Relaxed structures from a DFT study of Sn on Zn's site at the threading screw (c-type) dislocation in ZnO (P63mc)

They can include metastable forms and reference structures, such as a clean host or a free molecule. Learned potentials proposed many of the starting structures, and made any amorphous part.

The defect in the dipole's cell (O336SnZn335, charge +1, net moment 0.9 μB), relaxed in r2SCAN:
672
Lattice="17.7143 -19.567 2.6031 20.9673 19.567 -2.603 0 0 10.4225" pbc="T T T"
O 27.633 12.128 -1.474
O 18.016 12.131 -1.38
O 24.428 12.13 -1.283
O 16.401 14.902 -1.334
O 21.211 12.135 -1.25
Zn 14.748 10.242 -1.078
O 19.585 14.968 -1.12
O 22.814 14.953 -1.075
Zn 16.397 7.485 -0.869
Zn 27.683 10.251 -0.893
Zn 26.081 7.441 -0.764
Zn 17.993 10.249 -0.789
Zn 16.346 12.995 -0.832
O 21.203 17.761 -0.778
Zn 19.612 7.446 -0.677
Zn 21.22 10.247 -0.67
Zn 24.456 10.245 -0.705
Zn 26.072 13.044 -0.688
Zn 24.487 4.64 -0.552
Zn 17.998 4.656 -0.599
Zn 22.851 7.444 -0.646
Zn 22.831 13.041 -0.576
Zn 19.59 13.051 -0.621
Zn 21.239 4.656 -0.498
Zn 17.941 15.809 -0.465
Zn 21.201 15.826 -0.36
O 35.651 1.904 -0.163
O 5.122 4.648 -0.101
Zn 1.876 0.897 0.141
Zn 5.111 0.888 0.115
O 8.303 4.768 0.083
Zn 14.584 -0.88 0.168
Zn 27.556 -0.869 0.151
Zn 8.311 0.846 0.195
Zn 37.321 0.889 0.225
O 9.768 2.121 0.173
O 34.058 4.653 0.341
O 32.31 1.792 0.373
O 9.995 7.455 0.402
Zn 16.335 -3.652 0.506
Zn 34.098 0.899 0.471
Zn 6.728 3.664 0.506
O 11.599 10.264 0.538
O 11.44 -4.632 0.619
O 11.651 4.646 0.591
O 30.97 -4.635 0.658
Zn 11.544 1.544 0.747
Zn 30.78 -1.669 0.752
O 30.842 4.642 0.79
Zn 8.284 6.575 0.846
O 13.22 7.473 0.769
Zn 27.579 -6.612 0.905
Zn 29.11 -4.007 0.894
Zn 13.116 -3.572 0.854
Zn 9.833 3.92 0.92
O 14.805 10.305 0.905
O 29.247 7.442 0.956
O 8.263 -4.607 1.098
O 13.449 1.997 1.069
Zn 32.526 3.674 1.092
O 14.844 4.703 1.12
O 16.431 7.488 1.11
O 27.623 10.24 1.086
O 16.343 13.202 1.143
O 32.722 -1.982 1.223
O 9.947 -1.706 1.207
O 27.674 4.596 1.22
Zn 11.545 6.525 1.202
O 26.044 7.424 1.217
O 18.003 10.326 1.19
Zn 11.553 -6.48 1.253
Zn 30.853 -6.526 1.289
O 29.367 1.729 1.253
O 22.833 7.444 1.335
O 19.615 7.458 1.302
O 21.209 10.283 1.309
O 24.424 10.265 1.275
O 26.016 13.088 1.293
Zn 9.938 -9.303 1.41
O 5.078 -4.614 1.42
O 18.005 4.621 1.382
O 24.461 4.609 1.432
Zn 30.921 6.514 1.411
Zn 13.139 9.342 1.366
O 19.578 13.133 1.357
O 22.8 13.088 1.402
Zn 9.957 -3.682 1.514
O 21.23 4.624 1.484
Zn 14.706 12.16 1.545
O 17.902 15.963 1.506
Zn 8.333 -6.502 1.628
O 6.697 -1.811 1.592
Zn 31.058 0.871 1.585
O 16.364 1.776 1.643
O 26.111 1.797 1.614
Zn 13.158 3.831 1.64
Zn 14.761 6.592 1.638
Zn 29.295 9.319 1.566
O 21.16 15.894 1.617
O 19.605 1.812 1.722
O 22.858 1.81 1.729
Zn 29.352 3.689 1.665
Zn 27.7 6.504 1.747
Zn 16.358 9.363 1.696
Zn 32.428 -3.815 1.766
O 3.479 -1.812 1.768
O 35.689 -1.789 1.845
Zn 26.055 9.3 1.819
Zn 27.647 12.083 1.764
Zn 17.918 12.186 1.844
Zn 16.189 15.052 1.838
Zn 17.976 6.527 1.889
Zn 19.575 9.342 1.889
Zn 22.819 9.324 1.932
Zn 24.429 12.118 1.948
Zn 6.741 -3.741 2.017
O 21.179 -0.974 2.037
O 24.409 -0.981 2.047
Zn 16.347 3.728 1.976
Zn 21.213 6.53 1.999
Zn 24.455 6.513 1.954
Zn 21.173 12.136 1.979
O 17.914 -0.987 2.06
O 27.528 -0.968 2.118
O 1.861 0.977 2.123
O 5.126 0.981 2.103
Zn 26.098 3.724 2.054
Zn 19.504 14.951 2.121
Zn 3.486 -3.74 2.196
O 14.551 -1.046 2.203
O 8.356 1.014 2.198
O 37.276 0.985 2.207
Zn 19.596 3.738 2.157
Zn 22.847 3.733 2.175
Zn 22.792 14.91 2.153
O 19.564 -3.75 2.339
O 22.813 -3.755 2.344
Zn 8.252 -0.923 2.281
Zn 11.05 -0.63 2.261
Zn 14.646 0.961 2.267
Zn 27.751 0.964 2.264
Zn 33.971 -1.031 2.449
Zn 17.974 0.952 2.431
Zn 24.493 0.955 2.424
Zn 21.149 17.691 2.426
O 19.583 -14.915 2.468
O 21.195 -6.531 2.529
O 26.057 -3.758 2.474
O 16.311 -3.748 2.485
Zn 1.878 -0.953 2.531
Zn 5.115 -0.96 2.461
O 30.681 -0.845 2.503
Zn 21.227 0.955 2.454
O 33.968 0.98 2.455
O 6.749 3.754 2.497
O 16.33 -14.903 2.594
O 21.207 -12.123 2.605
O 19.582 -9.324 2.634
O 17.956 -6.526 2.599
O 24.446 -6.546 2.614
Zn 37.319 -0.951 2.589
O 17.964 -12.124 2.654
O 24.424 -12.087 2.712
O 22.815 -9.315 2.654
O 11.553 1.128 2.697
O 16.346 -9.332 2.767
O 26.071 -9.342 2.835
O 14.715 -6.564 2.816
O 13.065 -3.791 2.842
O 29.24 -3.812 2.838
Zn 16.284 -1.8 2.833
Zn 19.552 -1.826 2.77
Zn 22.785 -1.831 2.776
Zn 3.501 1.827 2.833
O 8.349 6.566 2.822
O 14.72 -12.109 2.864
O 27.67 -6.558 2.88
Zn 25.952 -1.833 2.894
Zn 6.719 1.824 2.922
O 9.955 3.851 2.873
Zn 21.209 -15.889 3.016
O 13.097 -9.311 3.043
Zn 21.182 -4.627 3.031
Zn 28.984 -1.879 2.963
Zn 35.687 1.8 3.05
O 9.99 9.316 2.993
Zn 17.982 -15.878 3.066
Zn 17.962 -4.616 3.102
Zn 24.4 -4.64 3.094
O 32.432 3.674 3.07
Zn 5.103 4.633 3.12
Zn 19.597 -13.08 3.203
Zn 22.81 -13.086 3.232
O 11.479 -12.112 3.188
Zn 19.587 -7.439 3.214
Zn 22.795 -7.434 3.228
O 11.478 -6.501 3.234
Zn 9.824 1.921 3.223
O 11.607 6.497 3.184
Zn 14.781 -15.869 3.304
Zn 16.379 -13.064 3.334
Zn 17.991 -10.262 3.313
Zn 21.198 -10.262 3.258
O 30.912 -6.45 3.273
Zn 14.764 -4.662 3.311
O 13.21 9.295 3.345
Zn 24.397 -10.238 3.368
O 9.876 -9.309 3.389
Zn 25.997 -7.466 3.408
Zn 16.384 -7.448 3.35
Zn 27.552 -4.669 3.389
Zn 13.183 -1.927 3.4
Zn 8.258 4.681 3.388
O 30.856 6.464 3.394
Zn 14.768 -10.24 3.514
O 9.747 -3.836 3.483
Zn 34.123 4.646 3.508
O 29.242 9.289 3.547
O 14.812 12.114 3.518
Zn 13.159 -13.043 3.611
Zn 27.644 -10.243 3.619
O 8.233 -6.547 3.609
O 13.155 3.593 3.609
O 14.799 6.464 3.612
Zn 9.929 7.445 3.62
Zn 13.158 -7.435 3.658
Zn 29.239 -7.43 3.715
O 32.299 -3.334 3.745
Zn 32.566 1.833 3.68
O 29.277 3.578 3.657
O 27.657 6.442 3.729
O 16.412 9.295 3.672
O 27.618 12.096 3.744
Zn 11.55 -10.245 3.831
Zn 11.531 -4.611 3.818
Zn 11.484 4.641 3.845
O 26.031 9.277 3.799
Zn 11.538 10.254 3.775
O 17.993 12.143 3.819
O 16.372 14.995 3.8
Zn 30.728 -4.606 3.892
O 18.013 6.47 3.868
O 24.444 6.457 3.934
O 19.611 9.304 3.867
O 22.825 9.298 3.911
O 24.427 12.124 3.928
Zn 9.938 -7.445 4.027
O 6.652 -3.651 4.007
O 11.329 -1.379 3.967
O 26.077 3.615 4.037
O 16.39 3.651 3.954
Zn 30.936 4.606 4.022
O 21.228 6.482 3.977
Zn 13.129 7.44 4.016
O 21.204 12.132 3.96
O 19.615 3.678 4.135
Zn 14.749 10.243 4.135
O 22.818 14.946 4.134
O 19.568 14.967 4.103
O 3.429 -3.678 4.176
O 22.846 3.668 4.153
Zn 29.306 7.429 4.174
O 8.154 -0.794 4.262
O 27.674 0.741 4.266
O 14.637 0.843 4.268
Zn 12.806 1.733 4.323
Zn 14.706 4.614 4.313
Zn 16.36 7.436 4.337
Zn 27.679 10.218 4.325
Zn 16.333 13.08 4.324
Zn 8.254 -4.759 4.382
Zn 9.539 -2.139 4.351
Sn 31.604 -1.363 4.44
O 5.03 -0.883 4.44
O 17.962 0.894 4.408
O 21.226 0.894 4.434
O 24.476 0.867 4.408
Zn 29.275 1.786 4.425
Zn 27.733 4.607 4.435
Zn 26.085 7.418 4.445
Zn 17.971 10.256 4.405
O 21.236 17.745 4.407
O 1.806 -0.896 4.51
O 33.726 -0.823 4.482
O 31.045 0.682 4.491
Zn 19.595 7.443 4.526
Zn 21.211 10.242 4.537
Zn 24.455 10.237 4.503
Zn 26.069 13.045 4.522
Zn 5.076 -4.656 4.645
O 37.198 -0.888 4.563
Zn 17.96 4.64 4.614
Zn 22.847 7.436 4.565
Zn 19.575 13.044 4.581
Zn 22.827 13.034 4.632
Zn 24.489 4.625 4.663
Zn 21.227 4.65 4.71
Zn 17.914 15.821 4.727
O 16.354 -1.87 4.822
O 19.605 -1.871 4.751
O 22.877 -1.879 4.758
O 3.501 1.868 4.815
Zn 16.266 1.859 4.774
Zn 21.202 15.813 4.839
Zn 6.657 -1.874 4.914
O 26.192 -1.891 4.873
O 29.587 -1.938 4.917
Zn 35.482 -1.815 4.928
Zn 26.129 1.821 4.877
O 6.8 1.859 4.907
Zn 19.585 1.874 4.94
O 17.955 -15.814 5.046
O 21.209 -15.819 4.996
O 21.218 -4.649 5.011
Zn 3.443 -1.884 5.002
Zn 22.858 1.862 4.951
O 35.655 1.865 5.041
O 24.488 -4.659 5.078
O 17.961 -4.644 5.082
O 5.145 4.638 5.103
O 19.589 -13.037 5.181
O 22.831 -13.03 5.213
O 21.21 -10.237 5.238
O 19.588 -7.441 5.193
O 22.837 -7.435 5.207
O 10.124 1.879 5.153
O 14.707 -15.833 5.278
O 16.339 -13.036 5.312
O 17.975 -10.254 5.29
O 24.449 -10.225 5.345
O 16.369 -7.479 5.328
O 14.78 -4.762 5.291
Zn 17.986 -0.885 5.282
Zn 21.235 -0.899 5.268
Zn 24.503 -0.905 5.29
Zn 27.867 -0.943 5.348
Zn 1.881 0.896 5.348
Zn 5.139 0.889 5.33
O 26.089 -7.449 5.383
O 27.77 -4.645 5.36
O 13.319 -2.112 5.373
Zn 14.783 -0.84 5.388
Zn 8.477 0.884 5.402
Zn 37.321 0.89 5.436
O 8.404 4.648 5.357
Zn 17.969 -17.733 5.485
O 14.72 -10.235 5.492
O 34.147 4.82 5.477
O 13.1 -13.033 5.584
O 13.089 -7.45 5.641
Zn 19.598 -3.672 5.571
Zn 22.837 -3.687 5.57
O 32.695 2.263 5.619
O 10.006 7.44 5.6
Zn 19.599 -14.935 5.7
O 29.339 -7.462 5.693
Zn 16.361 -3.655 5.697
Zn 26.069 -3.691 5.715
Zn 34.084 0.892 5.661
Zn 6.743 3.66 5.736
Zn 16.377 -14.932 5.835
Zn 21.205 -12.115 5.837
O 11.486 -10.262 5.812
Zn 17.988 -6.472 5.824
Zn 21.206 -6.477 5.764
O 11.434 -4.637 5.816
O 11.636 4.639 5.817
O 11.601 10.245 5.754
Zn 17.994 -12.126 5.889
Zn 19.597 -9.294 5.867
Zn 22.807 -9.287 5.892
Zn 24.433 -6.484 5.854
O 30.973 -4.676 5.858
Zn 24.401 -12.096 5.958
Zn 16.394 -9.323 6
O 9.865 -7.461 6.01
Zn 11.543 -1.529 5.956
O 30.826 4.678 6.012
Zn 8.334 6.492 6.041
O 13.206 7.44 5.992
Zn 14.775 -12.109 6.082
Zn 26.038 -9.308 6.065
Zn 14.803 -6.564 6.068
Zn 27.664 -6.497 6.085
Zn 13.255 -3.907 6.129
Zn 29.312 -3.62 6.075
Zn 9.959 3.586 6.065
O 14.81 10.253 6.114
O 29.228 7.482 6.154
Zn 13.156 -9.314 6.271
O 9.635 -1.989 6.293
Zn 31.028 1.626 6.335
O 14.82 4.614 6.286
O 16.416 7.441 6.314
O 27.635 10.289 6.303
O 16.44 13.037 6.308
Zn 11.556 -12.126 6.424
Zn 11.541 -6.513 6.435
O 8.243 -4.693 6.357
O 32.027 -1.749 6.412
O 13.142 1.718 6.393
O 29.107 1.955 6.395
Zn 32.653 4.031 6.411
O 27.619 4.675 6.414
Zn 11.527 6.492 6.439
O 26.028 7.462 6.424
O 18.025 10.25 6.386
Zn 30.843 -6.51 6.541
O 19.624 7.433 6.508
O 22.839 7.437 6.545
O 21.226 10.264 6.518
O 24.43 10.277 6.482
O 26.039 13.106 6.501
Zn 9.941 -9.328 6.616
O 5.078 -4.612 6.626
O 18.006 4.616 6.598
O 24.465 4.6 6.645
Zn 30.903 6.572 6.606
Zn 13.139 9.311 6.574
O 19.617 13.088 6.563
O 22.826 13.086 6.611
Zn 13.126 3.694 6.703
O 21.237 4.614 6.692
Zn 14.748 12.11 6.729
O 18.01 15.924 6.719
Zn 32.396 -3.66 6.815
O 16.392 1.814 6.772
Zn 14.747 6.51 6.811
Zn 29.298 9.35 6.779
O 21.224 15.892 6.82
Zn 8.322 -6.582 6.876
Zn 9.932 -3.819 6.868
O 6.727 -1.77 6.886
O 35.713 -1.792 6.921
O 26.122 1.75 6.864
O 19.617 1.81 6.923
O 22.869 1.797 6.936
Zn 16.364 9.316 6.896
O 3.493 -1.812 6.982
Zn 29.28 3.824 6.953
Zn 27.681 6.56 6.967
Zn 26.068 9.335 7.03
Zn 17.978 6.522 7.097
Zn 19.604 9.308 7.1
Zn 22.84 9.316 7.141
Zn 17.994 12.084 7.061
Zn 16.419 14.802 7.105
Zn 6.74 -3.723 7.216
O 21.235 -0.98 7.25
Zn 16.345 3.744 7.197
Zn 26.106 3.699 7.248
Zn 21.224 6.517 7.208
Zn 24.464 6.507 7.161
Zn 21.218 12.112 7.191
Zn 24.46 12.127 7.158
O 17.964 -0.979 7.27
O 24.52 -1.003 7.268
O 1.874 0.975 7.332
O 5.152 0.991 7.314
Zn 19.607 14.897 7.32
Zn 3.489 -3.741 7.41
O 27.924 -1.101 7.359
O 14.736 -1.005 7.388
O 8.517 1.048 7.438
O 37.283 0.979 7.431
Zn 19.601 3.735 7.36
Zn 22.853 3.722 7.382
Zn 22.848 14.905 7.365
O 17.945 -17.695 7.47
O 22.851 -3.763 7.549
Zn 8.453 -0.959 7.504
Zn 12.027 0.659 7.454
Zn 14.837 0.933 7.47
Zn 27.799 0.909 7.485
O 19.595 -3.745 7.551
Zn 24.49 0.939 7.647
Zn 17.985 0.963 7.626
O 19.594 -14.92 7.681
O 21.213 -6.533 7.741
O 26.107 -3.782 7.688
O 16.338 -3.746 7.687
Zn 1.897 -0.955 7.741
Zn 5.127 -0.949 7.684
Zn 31.454 -0.552 7.701
Zn 21.233 0.951 7.663
O 34.041 1.072 7.673
O 6.761 3.751 7.715
Zn 21.273 17.673 7.666
O 16.343 -14.905 7.813
O 21.222 -12.13 7.817
O 19.595 -9.325 7.846
O 17.975 -6.523 7.805
O 24.46 -6.544 7.831
Zn 37.398 -0.963 7.768
O 17.978 -12.123 7.866
O 24.462 -12.133 7.933
O 22.833 -9.33 7.868
O 11.541 -1.104 7.895
Zn 34.565 -0.725 7.909
O 26.077 -9.354 8.04
O 16.368 -9.311 7.977
O 14.74 -6.549 8.045
Zn 19.601 -1.82 7.982
Zn 22.858 -1.837 7.974
Zn 26.138 -1.838 8.015
Zn 3.52 1.829 8.038
O 8.36 6.567 8.017
O 14.765 -12.048 8.059
O 27.698 -6.592 8.058
O 13.133 -3.836 8.082
O 29.356 -3.821 8.055
Zn 16.376 -1.814 8.105
Zn 6.791 1.805 8.073
O 10.01 3.797 8.053
Zn 21.223 -15.89 8.224
Zn 21.215 -4.626 8.24
O 9.981 9.309 8.205
Zn 17.99 -15.881 8.276
O 13.103 -9.293 8.25
Zn 17.993 -4.616 8.303
Zn 24.44 -4.634 8.322
O 30.921 1.168 8.259
Zn 35.771 1.918 8.281
Zn 5.115 4.619 8.342
Zn 19.608 -13.082 8.414
Zn 22.824 -13.096 8.446
O 11.485 -12.078 8.405
Zn 19.602 -7.439 8.424
Zn 22.814 -7.444 8.439
O 11.479 -6.48 8.418
Zn 13.267 -1.904 8.414
O 32.506 3.839 8.368
O 11.602 6.505 8.42
Zn 14.754 -15.868 8.453
Zn 16.385 -13.061 8.536
Zn 18.002 -10.262 8.524
Zn 21.209 -10.267 8.47
O 30.928 -6.501 8.523
Zn 27.642 -4.694 8.527
Zn 8.314 4.669 8.525
Zn 24.417 -10.27 8.571
O 9.876 -9.275 8.597
Zn 26.021 -7.471 8.6
Zn 16.411 -7.438 8.576
Zn 14.833 -4.66 8.595
Zn 29.23 -1.972 8.623
Zn 9.892 1.935 8.618
O 30.847 6.523 8.585
O 13.207 9.307 8.555
Zn 14.787 -10.196 8.729
O 13.329 3.842 8.674
O 14.819 12.111 8.715
Zn 13.21 -12.932 8.832
Zn 27.643 -10.264 8.826
O 32.676 -3.797 8.778
O 9.937 -3.574 8.837
Zn 32.616 1.956 8.803
Zn 34.218 4.724 8.795
O 14.846 6.551 8.792
Zn 9.923 7.44 8.841
O 29.241 9.313 8.758
Zn 13.162 -7.416 8.857
Zn 29.245 -7.448 8.939
O 8.287 -6.449 8.851
O 29.275 3.646 8.93
O 27.654 6.472 8.948
O 16.427 9.329 8.878
Zn 11.55 -10.209 9.045
Zn 11.548 4.619 9.016
O 26.036 9.298 9.01
Zn 11.531 10.241 8.981
Zn 11.608 -4.621 9.069
Zn 30.898 -4.615 9.077
O 18.026 6.483 9.08
O 24.447 6.471 9.142
O 19.624 9.303 9.082
O 22.83 9.303 9.122
O 6.7 -3.642 9.195
O 11.745 1.387 9.171
O 26.074 3.647 9.232
O 16.421 3.654 9.187
Zn 30.931 4.684 9.238
O 21.236 6.484 9.188
Zn 13.142 7.449 9.208
Zn 9.958 -7.417 9.259
O 31.094 -1.471 9.274
O 19.636 3.679 9.341
O 3.478 -3.676 9.389
O 22.852 3.674 9.362
Zn 29.303 7.459 9.399
Zn 8.392 -4.598 9.548
O 8.469 -0.839 9.504
O 14.913 0.799 9.452
O 27.751 0.807 9.49
Zn 13.535 2.148 9.546
Zn 6.728 -7.422 9.574
Zn 10.318 -1.717 9.558
O 18.037 0.883 9.606
O 21.248 0.893 9.643
O 24.485 0.881 9.627
Zn 29.462 1.798 9.606
Zn 14.825 4.764 9.567
Zn 32.925 -2.141 9.708
O 1.894 -0.894 9.72
O 5.142 -0.89 9.661
O 37.367 -0.885 9.745
Zn 27.717 4.64 9.661
O 34.303 -0.778 9.785
Zn 5.138 -4.637 9.858
Zn 6.843 -1.853 10.016
O 19.553 -1.872 9.963
O 22.803 -1.889 9.953
O 26.019 -1.914 9.992
O 3.487 1.874 10.02
Zn 26.143 1.857 10.046
O 16.26 -1.855 10.09
O 6.734 1.875 10.062
Zn 16.42 1.876 10.092
O 21.217 -15.817 10.204
O 21.184 -4.652 10.22
Zn 3.537 -1.881 10.208
Zn 19.63 1.882 10.162
Zn 22.868 1.874 10.169
O 17.966 -15.815 10.258
O 24.432 -4.671 10.3
O 17.923 -4.637 10.286
O 12.925 -1.872 10.346
Zn 35.83 -1.94 10.319
O 14.724 -15.761 10.447
O 19.586 -13.033 10.393
O 22.825 -13.046 10.424
O 21.196 -10.241 10.448
O 19.565 -7.435 10.404
O 22.809 -7.446 10.416
O 16.345 -13.008 10.518
O 24.425 -10.253 10.547
O 17.96 -10.23 10.503
O 27.584 -4.824 10.501
Zn 17.93 -0.886 10.498
Zn 21.184 -0.899 10.476
Zn 24.408 -0.903 10.485
O 26.026 -7.516 10.578
O 16.327 -7.429 10.552
O 14.666 -4.638 10.565
O 28.997 -2.189 10.579
Zn 17.992 -17.731 10.698
O 14.719 -10.207 10.707
O 13.122 -12.985 10.81
O 13.072 -7.431 10.837
Zn 19.569 -3.673 10.781
Zn 22.799 -3.684 10.784
Zn 19.611 -14.932 10.911
O 29.313 -7.461 10.924
Zn 26.024 -3.682 10.903
Zn 16.406 -14.899 11.033
Zn 21.207 -12.118 11.048
O 11.485 -10.232 11.022
Zn 17.973 -6.461 11.043
Zn 21.189 -6.478 10.973
Zn 18.001 -12.104 11.098
Zn 19.592 -9.288 11.078
Zn 22.798 -9.296 11.098
Zn 24.409 -6.497 11.054
Zn 24.403 -12.123 11.157
Zn 16.385 -9.28 11.214
O 9.874 -7.435 11.236
Zn 14.801 -12.07 11.31
Zn 26.008 -9.356 11.278
Zn 14.747 -6.475 11.264
Zn 13.155 -9.284 11.485
Zn 11.555 -12.094 11.631
O 17.945 -17.689 12.678
